DFT results

hydroxylated β-Ga2O3(010) surface (5.8 terminal OH nm⁻², 5.8 bridging OH nm⁻²), reaction OH* + tBuOH → OtBu* + H2O (surface group's replacement), in-plane supercell area 1.37 nm²
functional: rev-vdW-DF2//r2SCAN+rVV10
remark: not checked against measurements
adsorption energy before reaction (negative if bound): -0.88 eV
reaction energy (from the separated reactants to the separated products): -0.06 eV
reaction energy (from the separated reactants to the separated products, at the best site found): -0.15 eV
reaction energy (from the separated reactants to the adsorbed products, before desorption): -0.77 eV
desorption energy of the gaseous product: 0.72 eV

clean (11-20) surface of InN, reaction GeH4(g) → GeH3* + H* (dissociative adsorption; GeH3 goes to the N atom and H to the In atom) at two bonded surface atoms (bare In and bare N), in-plane supercell area 1.40 nm²
functional: transition-state theory on HSE06-D3(BJ)//r2SCAN+rVV10
remark: r2SCAN+rVV10 missed its lab check on barriers
log10 of the rate of crossing the barrier in s⁻¹ (from the gas at 1 Torr, per free site, 400 °C): 2.6
log10 of the rate of crossing the barrier in s⁻¹ (from the gas at 1 Torr, per free site, 550 °C): 2.6
log10 of the rate of crossing the barrier in s⁻¹ (from the gas at 1 Torr, per free site, 700 °C): 2.7
log10 of the rate constant of crossing the barrier in s⁻¹ (from the adsorbed state, 400 °C): 8.1
log10 of the rate constant of crossing the barrier in s⁻¹ (from the adsorbed state, 550 °C): 8.8
log10 of the rate constant of crossing the barrier in s⁻¹ (from the adsorbed state, 700 °C): 9.2